Formula; Symmetry; Case; Functional; Remark; Result
2H-WSe2 (P63/mmc) with C on 2.08% of the Se sites (6.7×10²⁰ cm⁻³); -; bulk layered crystal, periodic array of neutral dopants, at the undoped r2SCAN+rVV10 lattice, no spin-orbit coupling; TASK on r2SCAN+rVV10 geometries; not checked against measurements; "band velocity relative to the undoped band's, corrected for the dopant array's band folding, valence band, at the level one hole per dopant would reach 0.70; spectral weight retained by the unfolded valence band at the level one hole per dopant would reach 81 %; C orbital weight in the valence band at E_F for one hole per dopant 1.3 %; undoped-host share of the valence band on the replaced atom at the Fermi level for one hole per dopant 0.5 %"
AlCl3 adsorbed on Rh(100); -; -; rev-vdW-DF2; this method missed its lab check on binding energies; "harmonic free energy of adsorption at 10 Pa and 200 °C -1.16 eV; harmonic free energy of adsorption at 10 Pa and 300 °C -0.92 eV; harmonic free energy of adsorption at 10 Pa and 400 °C -0.67 eV"
gallium arsenide; -; (Te_As–V_As) defect complex, total spin moment of 1 μB in the +1 charge state and 0 μB in the 0 charge state; r²SCAN; "one charge is never the lowest (negative U); this method missed its lab check"; "(+/0) CTL above the VBM 0.19 eV; (+/0) CTL below the CBM 0.77 eV"
gas-phase reaction Ru(C2H5)Cp(CO)2 + Si(OH)(OSiH3)3 → Ru(OSi(OSiH3)3)Cp(CO)2 + C2H6; -; "second reactant: a molecular model of a lone silanol; surface modeled: silica"; PBE0-D3(BJ)//ωB97X-D3(BJ); "not checked against measurements; a lower saddle may exist"; enthalpy of the singlet transition state for step 1 of 2 relative to the separated reactants at 298 K 116.1 kJ mol⁻¹
Co diffusion along the coincidence interface of Cu(111) with Ta-terminated trigonal Ta2N(0001); -; 13:9 lattice match, 13.9° rotation, strains of -1.2% and -1.2% in Ta2N; RPBE; "the same calculation in r2SCAN missed its lab check; an idealized interface"; segregation energy, E_seg, with respect to the most stable bulk site in Cu (negative for attraction) -0.52 eV
oxidative addition IrCl3(g) + N2H4(g) → Ir(NH2)2Cl3(g); -; -; ωB97M-V//ωB97X-D3(BJ); -; "Eckart tunneling correction factor at 100 °C for the highest transition state on the triplet path 1; Eckart tunneling correction factor at 200 °C for the highest transition state on the triplet path 1; Eckart tunneling correction factor at 300 °C for the highest transition state on the triplet path 1; Eckart tunneling correction factor at 400 °C for the highest transition state on the triplet path 1"
amorphous indium gallium zinc oxide with an atomic ratio of In:Ga:Zn = 2:1:1; -; O atom (neighbours In at 2.04 Å (which has 6 O), Zn at 2.09 Å (5 O), In at 2.23 Å (6 O), In at 2.26 Å (7 O)), melt-quench model no. 8, without defects, 1 eV smearing, energy calibration from the experimental ZnO peak position; r2SCAN with a full core hole; "such values missed their lab check; a learned potential made the glass"; O K-edge XANES peak energy (peak 5 of 5) 546.5 eV
unsaturated Ga bond with As_2O back-bonds near the interface of Al2O3 on cation-terminated In0.5Ga0.5As(001); -; 0.5 Å into the In0.5Ga0.5As from interface 1, the upper cation-terminated (001) face of In0.5Ga0.5As against Al2O3, total charge 0, reaction: among the atoms of Ga-H + HCl, a step that breaks Cl-H and forms In-Cl, Al-O and H-H; HSE; "one path at one site in one model; the H2 is bound to the site; an end point may not be fully relaxed; not checked against measurements"; initial-state energy relative to the isolated neutral passivated site and gas-phase HCl 0.31 eV
amorphous indium gallium zinc oxide with an atomic ratio of In:Ga:Zn = 3:2:1; -; "In atom (neighbours O at 2.07, 2.08, 2.15 and 2.26 Å; nearest metal Ga at 2.93 Å; 2.93 Å from the defect) at an O vacancy holding one H (charge 0; as H on metal; the missing O was bonded to 4 In; nearest metals In at 2.1 Å, In at 2.1 Å, In at 2.1 Å, In at 2.6 Å and In at 2.9 Å)"; r²SCAN; "not checked against measurements; a learned potential made the glass; it may ionize in a larger cell; this method's Ga and In couplings were 30 to 70% too small in two measured radicals; the isotropic part lacks core polarization; this form is never the stable one in HSE06"; "¹¹⁵In hyperfine tensor average (A_xx + A_yy + A_zz)/3 1919 MHz; principal ¹¹⁵In hyperfine coupling constant of least magnitude 1841 MHz; principal ¹¹⁵In hyperfine coupling constant of intermediate magnitude 1846 MHz; largest-magnitude eigenvalue of the In-115 hyperfine matrix 2071 MHz"
amorphous In-Ga oxide (In:Ga = 2:1); -; "O atom (of a hydroxyl; neighbours In at 2.10 Å (which has 6 O), In at 2.12 Å (6 O); H at 0.982 Å; 0.98 Å from the defect) at interstitial H (charge +1; as a hydroxyl; nearest metals In at 2.5 Å, In at 2.5 Å, In at 2.6 Å, In at 2.9 Å and Ga at 3.0 Å)"; r2SCAN with half a core hole; "such values missed their lab check; a learned potential made the glass"; "change in oxygen K-edge X-ray absorption onset energy from that of the same atom without the defect 1.37 eV; O K-edge NEXAFS centroid shift referenced to the same atom without the defect 1.02 eV"
amorphous InGaO_x (In/Ga = 1/5); -; "Ga atom (bonded to 5 O; 3.33 Å from the defect) at an O vacancy (charge +2; the missing O was bonded to 1 In and 2 Ga; nearest metals Ga at 2.2 Å, Ga at 2.4 Å, Ga at 2.8 Å, Ga at 2.8 Å and In at 2.9 Å)"; HSE06 on r2SCAN geometries; "such values missed their lab check; a learned potential made the glass"; ⁷¹Ga quadrupolar coupling constant C_Q -23.1 MHz
rutile SnO2; P42/mnm; interstitial Ni, charge +2, 2 unpaired electrons, no free-carrier scattering, averaged over directions; HSE06 (partly with r2SCAN force constants) + T-matrix and Boltzmann transport; "the same calculation in r2SCAN missed its lab check on dopants that give free carriers; the defect's scattering is probably a little low; leaves out scattering by the defect's spin or reorientation"; "phonon thermal conductivity at 300 K and a defect density of 1 × 10¹⁷ cm⁻³ 47.7 W/m-K; lattice thermal conductivity at 300 K for a defect concentration of 1 × 10¹⁸ cm⁻³ 47.4 W/m-K; lattice thermal conductivity at 300 K for a defect concentration of 1 × 10¹⁹ cm⁻³ 45.2 W/m-K; lattice thermal conductivity κ_L (300 K, 1e20 defects/cm³) 33.2 W/m-K; phonon thermal conductivity at 300 K and a defect density of 1 × 10²¹ cm⁻³ 15.1 W/m-K"
pristine (010) facet of Pnma NiSi (smallest lattice constant b); -; "C atom (in C3H10NSi; bonded to 3 H and Si; one of 3 alike) of reacted SiMe3(NHSiMe3) (split into C3H9Si (on Si) and C3H10NSi (on Si)), adsorbate coverage of 0.44 per nm²"; r2SCAN ΔSCF on r2SCAN+rVV10 geometries; "not checked against measurements; the thin slab distorts; the surface is metastable, as it has a lower form; other products may be lower"; initial-state part of the C 1s shift (relative to C bonded to 3 H and Si in gaseous SiMe3(NHSiMe3), after adding the adsorbate-free surface's work function) 0.73 eV
O at a subsurface interstitial site of the Si/Ti-terminated TiSi(210) surface; -; axes b < c < a, the most weakly bound atom of an adsorbed layer of 5.1 O atoms/nm² (5 per cell), with the others left on the surface, most stable site 2.15 to 4.3 Å deep; rev-vdW-DF2; -; "signed vertical distance of O above the clean slab's top atoms -4.08 Å; d_min(O–Ti) 1.98 Å; d_min(O–Si) 2.38 Å; distance between O and its nearest O neighbour in the adsorbed layer 4.85 Å; QTAIM charge of O -1.30 e"
Re; P63/mmc; in shear on (10-10) along [-12-10], other stresses relaxed; GGA-PBEsol; "the same calculation in r2SCAN missed its lab check; in r2SCAN the structure is unstable, or nearly so, even before it's strained; earlier instabilities weren't tested"; ideal shear strength (first maximum of the true stress) 16.4 GPa
gaseous AlHBr; -; name: bromohydridoaluminium; binary-encounter-Bethe (BEB) theory on G0W0 levels//ωB97X-D3(BJ); not checked against measurements; position of the maximum in the electron ionisation cross-section 54 eV
tetragonal dititanium nitride; P4_2/mnm, #136; Re_Ti, rich limits from the elemental reference phases or the onset of spontaneous vacancy formation, neglecting secondary compound phases; RPBE on r2SCAN geometries; not checked against measurements; "dissolution energy of Re from bulk Re (Ti-rich) 1.75 eV; dissolution energy of Re from bulk Re (N-rich) -0.03 eV"
Si0.5Ge0.5(100)-(2×1):H (one H bonded to each dimer atom); -; band of the Ge-H stretch of GeH bonded to Ge and two Si (one mode per cell) at the reacting site before the step Si-H* + Hf(NEtMe)4 → Si-Hf(NEtMe)3* + HNEtMe, computational cell 1.2 nm² in area; GGA-PBEsol; one random arrangement of the alloy; mean bond distance of the stretching bonds 1.547 Å
amorphous InGaO_x (In/Ga = 1/1); -; "O atom (bonded to 2 In and 1 Ga; 3.54 Å from the defect) at an O vacancy holding two H (charge +2; as one H on metal and a hydroxyl; the missing O was bonded to 3 In and 1 Ga; nearest metals In at 2.0 Å, In at 2.2 Å, Ga at 2.4 Å, In at 2.8 Å and In at 3.8 Å)"; HSE06 on r2SCAN geometries; "such values missed their lab check; a learned potential made the glass; the sign means little, as η is near 1"; nuclear quadrupole coupling constant C_Q of ¹⁷O 4.39 MHz
boundary diffusion of Y in hcp Ru along the (10-11)[1-210] symmetric tilt boundary; -; -; RPBE; the same calculation in r2SCAN missed its lab check; segregation energy, E_seg, with respect to the most stable bulk site in Ru (negative for attraction) -0.73 eV
monoclinic hafnium oxide; P2_1/c, #14; (N_O–N_O) defect complex, at O sites with 3 Hf neighbors (average 2.08 Å) and 3 Hf neighbors (average 2.08 Å), spin moment 2 μB in the +2 charge state and 1 μB in the +1 charge state; DD-r2SCAN; "the spin is unsure; such values missed their lab check"; "reorganization energy in charge state +2, from the optimized geometry of charge state +1 1.34 eV; mean number of phonons emitted (Huang–Rhys factor) on relaxing in charge state +2 from the charge +1 geometry 33; ħω_eff, charge state q = +2, along the +2/+1 configuration coordinate 36 meV; reorganization energy in charge state +1, from the optimized geometry of charge state +2 1.28 eV; mean number of phonons emitted (Huang–Rhys factor) on relaxing in charge state +1 from the charge +2 geometry 32; ħω_eff, charge state q = +1, along the +2/+1 configuration coordinate 35 meV"
bare Au(111); -; ordered monolayer of the thiol C11H22S (R-SH → RS* + ½ H2, R = undec-10-enyl), 4.58 molecules per nm², 1 per cell; rev-vdW-DF2; "this kind of calculation missed its lab check; without the metal adatoms that real thiolates bind; such changes were mostly too negative; without the herringbone reconstruction"; ΔΦ -1.24 eV
hydroxylated monoclinic ZrO2(-111) surface (4.5 bridging OH/nm²); -; C atom (bonded to 3 H and C) of intact adsorbed EtCOOH, adsorbate coverage of 0.75 per nm²; HSE06 ΔSCF on r2SCAN+rVV10 geometries; "its lab check passed, but had no case like this; at best metastable, as a reacted form is lower; a bond of the surface opens"; C 1s binding energy (referenced to the vacuum level of the adsorbate-free surface, calibrated to one measured line) 289.95 eV
N on O's site near the interface of amorphous SiO2 on amorphous InGaZnO4 (model 2); -; 1.5 Å into the amorphous InGaZnO4 from interface 1; HSE; "one site in one model; one charge is only metastable; the glass itself may hold the carrier; the defect moves or rebonds away from this site; a nearby site is lower; a lower state of another sort isn't counted; includes a wider rearrangement of the stack; an unsure charge correction; this method missed its lab check"; (+4/+3) charge transition level above the VBM of amorphous InGaZnO4 3.56 eV
NiAl; Pm-3m; I trapped at a vacancy of Ni, I next to 8 Al and 6 Ni, including the vacancy's formation, I taken from HI with release of H2, removed Ni referred to the pure element; PBEsol on rescaled r2SCAN geometries; not checked against measurements; "dissolution energy neglecting zero-point vibrations 6.00 eV; solution energy with zero-point vibrational energy (ZPVE) evaluated at the r2SCAN level 6.02 eV"
excess Zn atom in non-crystalline Ru50Ti50; -; inserted into the largest voids, then relaxed, average over sites; r²SCAN; "not checked against measurements; a learned potential made the glass; some hops don't start from their lowest state"; insertion energy at the transition state of the easiest hop, with respect to bulk Zn 1.23 eV
amorphous SiOCN with 11% H and one added Ag atom; -; E_F − E_VBM = E_g/2; r²SCAN; "not checked against measurements; the glass is a bond-switching model"; ground-state charge state 1 e
reaction Ti(N(CH3)2)3(Cp)* → Ti(N(CH3)2)2(Cp)* + N(CH3)2* on Si/Ti-terminated C54-TiSi2(131) (axes a < b < c); -; -; harmonic transition-state theory on RPBE//rev-vdW-DF2; -; "log10 of the site-normalized backward rate constant in s⁻¹ at unit coverages, 300 °C -10.5; reactive sticking coefficient at 300 °C (log10) -16.7"
near-interface V_O plus H for Al2O3 on Ga-terminated GaAs(001); -; 0.1 Å into the amorphous Al2O3 from interface 1, the upper cation-terminated (001) face of GaAs against Al2O3; HISS; "one site in one model; shallow levels aren't counted; includes a wider rearrangement of the stack; its depth differs with its charge"; "stable defect charge at E_F − E_V = 0, with E_V that of GaAs 3 e; stable charge state at the CBM of GaAs -1 e"
reaction SiH2I2* → SiHI2* + H* on Si-terminated IrSi(011) (axes b < a < c) precovered with 2.5 CH2CHCH2 per nm²; -; slab area 1.57 × 10⁻¹⁴ cm² per cell; rev-vdW-DF2; "this method missed its lab check on clean surfaces' barriers; the layer rearranges into a higher form than its reference, and a lower one may exist"; E_a,rev (from separately adsorbed products) 2.06 eV
amorphous indium gallium zinc oxide with an atomic ratio of In:Ga:Zn = 4:1:1; -; "O atom (bonded to 3 In; 2.78 Å from the defect) at an O vacancy holding two H (charge 0; as two H on metals; the missing O was bonded to 4 In; nearest metals In at 2.1 Å, In at 2.2 Å, In at 2.3 Å, In at 2.4 Å and Ga at 3.2 Å)"; HSE06 on r2SCAN geometries; "such values missed their lab check; a learned potential made the glass"; nuclear quadrupole coupling constant C_Q of ¹⁷O 5.84 MHz
gas-phase reaction Y(SiH3)3 → Y(SiH3)2 + SiH3; -; -; a collision-limit estimate on PBE0-D3(BJ); not checked against measurements; "upper-limit estimate of log10(k_∞ / s⁻¹) at T = 200 °C -7.9; upper-limit estimate of log10(k_∞ / s⁻¹) at T = 300 °C -3.5; upper-limit estimate of log10(k_∞ / s⁻¹) at T = 400 °C -0.4"